First-principles data

- Cu$_{2}$RbCs$_{3}$P$_{2}$ (Pm), neutral V$_{Rb}$ defect, 32-atom simulation cell: AM05 (remark: doubtful: the moment doesn't fit the electron count, so bands are partly filled on this k-mesh) net spin magnetic moment per cell 0.717 Bohr magnetons, largest on-site spin moment 0.089 Bohr magnetons
- Sr$_{3}$SiO$_{5}$ (strontium oxyorthosilicate) (P4/ncc), In$_{Si}$ defect, substitution level 1/4: TASK net spin magnetic moment per cell 0.999 Bohr magnetons, largest on-site spin moment 0.219 Bohr magnetons